optB86b-vdW run on AuCu3 (I4/mmm), under uniaxial strain of +4.5% in the [001] direction finished: DOS near EF (about ±0.2 eV) = 0.281 states/eV per atom, mean magnitude of the group velocity on the Fermi surface = 10.50 10⁵ m/s, strain energy = 6.638 meV per atom, σ_uniaxial (tensile > 0) = 3.742 GPa
SCAN run on TaNbNiAl5 (Pmm2) finished: DOS near EF (about ±0.2 eV) = 0.611 states/eV per atom
MACE-MPA-0 (machine-learned potential) run on YCd2 (Cmcm) finished: compression modulus = 50 GPa
MN15-L run on HfTi2Pt4Sb4 (Ama2) finished: calculated min. direct gap = 0.845 eV
SevenNet-l3i5+D3(BJ) (machine-learned potential) run on aluminum arsenate (AlAsO4) (C2221) finished: ΔEf = -2.0 eV atom⁻¹; vs experimental value: AlAsO4 (P3121): formation enthalpy = -1431.1 kJ/mol (298.15 K)
TASK run on Y3TaO7 (Cmcm) finished: calculated energy gap = 4.6 eV
DFT-r2SCAN run on Fe6Mn5Ni (Immm), on the lattice of Fe6Pt5Ni (remark: doubtful: the run may have ended in a false, metastable or unconverged electronic or spin state) finished: magnetic moment = 3.0 μB/atom
DFT-HSE06 run on Mg4HgPbSe4Te2 (Cm), +3% biaxial strain in the (010) plane finished: d_max from Te to its first coordination shell = 3.171 Å, relative change in the (010) interplanar spacing = -3.236 %
DFT-r2SCAN run on Mn5Fe (Cmmm) (remark: doubtful: two programs disagree under PBEsol) finished: a-axis length = 3.887 Å, unit-cell parameter b = 11.74 Å
PET-OMat-S (machine-learned potential) run on TaVSi3C5 (P3m1) finished: V/N = 11 Å3/atom
DFT-PBEsol run on MnCu5 (Amm2) (remark: not the ground state) finished: calculated energy gap = 0.0 eV
vdW-DF2 run on LaLuAl2O6 (P4/mmm), at 3 GPa finished: electron band mass = 0.67 m₀